Simulation summary

| formula | space group | system | functional | result |
|---|---|---|---|---|
| CWZr | P-62m | - | PBEsol | elastic constant C33 463.2 GPa; elastic constant C44 170.6 GPa; Poisson's ratio (Hill average) 0.302; longitudinal speed of sound in a polycrystal 5.814 km/s; transverse speed of sound in a polycrystal 3.094 km/s; elastic Debye temperature 435.9 K |
| AgIn4LaMg | P4/mmm | - | HSE06 | elastic constant C33 114.0 GPa; elastic constant C44 32.02 GPa; highest zone-centre vibration of the computed cell 194.7 cm⁻¹; energy of mixing from LaAgIn5 and LaAgMg5 in the P4/mmm structure -42.28 meV/atom; Poisson's ratio (Hill average) 0.259; longitudinal speed of sound in a polycrystal 3.716 km/s |
| PbGe12Si3 | P3m1 | - | GFN1-xTB (tight binding) | elastic constant C33 120.2 GPa; elastic constant C44 23.83 GPa; Poisson's ratio (Hill average) 0.314; longitudinal speed of sound in a polycrystal 4.615 km/s; transverse speed of sound in a polycrystal 2.403 km/s; elastic Debye temperature 274.7 K |
| AlHf4Ni | I422 | - | r²SCAN | elastic constant C33 141.8 GPa; elastic constant C44 26.74 GPa; Poisson's ratio (Hill average) 0.405; longitudinal speed of sound in a polycrystal 3.675 km/s; transverse speed of sound in a polycrystal 1.468 km/s; elastic Debye temperature 185.9 K |
| InO3Sc | P6_3/mmc | fixed InGaO3 cell | PBEsol | elastic constant C33 353.4 GPa; elastic constant C44 63.72 GPa; Poisson's ratio (Hill average) 0.384; longitudinal speed of sound in a polycrystal 7.482 km/s; transverse speed of sound in a polycrystal 3.245 km/s; elastic Debye temperature 482.4 K |
| InPt2Sc | P6_3/mmc | - | PBEsol | elastic constant C33 211.8 GPa; elastic constant C44 26.99 GPa; Poisson's ratio (Hill average) 0.386; longitudinal speed of sound in a polycrystal 4.056 km/s; transverse speed of sound in a polycrystal 1.746 km/s; elastic Debye temperature 222.8 K |
| CsLaTe2 | R3m | - | PBEsol | elastic constant C33 47.28 GPa; elastic constant C44 14.47 GPa; Poisson's ratio (Hill average) 0.281; longitudinal speed of sound in a polycrystal 2.897 km/s; transverse speed of sound in a polycrystal 1.598 km/s; elastic Debye temperature 152.7 K |
| ScPd2CuGa2 | P-3m1 | - | PBEsol | elastic constant C33 136.5 GPa; elastic constant C44 16.86 GPa; Poisson's ratio (Hill average) 0.423; longitudinal speed of sound in a polycrystal 4.297 km/s; transverse speed of sound in a polycrystal 1.565 km/s; elastic Debye temperature 213.7 K |
| Na2Rb2SeTe | P4mm | - | PBEsol | elastic constant C33 29.34 GPa; elastic constant C44 9.05 GPa; Poisson's ratio (Hill average) 0.274; longitudinal speed of sound in a polycrystal 3.032 km/s; transverse speed of sound in a polycrystal 1.692 km/s; elastic Debye temperature 174.2 K |
| Pd4Mg3Al | I4/mmm | - | PBEsol | elastic constant C33 124.5 GPa; elastic constant C44 72.07 GPa; Poisson's ratio (Hill average) 0.384; longitudinal speed of sound in a polycrystal 4.661 km/s; transverse speed of sound in a polycrystal 2.024 km/s; elastic Debye temperature 275.3 K |
| CaIr2Y | P4/mmm | - | PBEsol | elastic constant C33 130.6 GPa; elastic constant C44 59.19 GPa; Poisson's ratio (Hill average) 0.335; longitudinal speed of sound in a polycrystal 3.862 km/s; transverse speed of sound in a polycrystal 1.923 km/s; elastic Debye temperature 240.0 K |
| ordered Sn0.5Ge0.4Si0.1 | I-4 | - | LDA | elastic constant C33 94.85 GPa; elastic constant C44 47.55 GPa; highest zone-centre vibration of the computed cell 333.9 cm⁻¹; Poisson's ratio (Hill average) 0.227; Vickers hardness (empirical estimate) 5.804 GPa; longitudinal speed of sound in a polycrystal 4.401 km/s |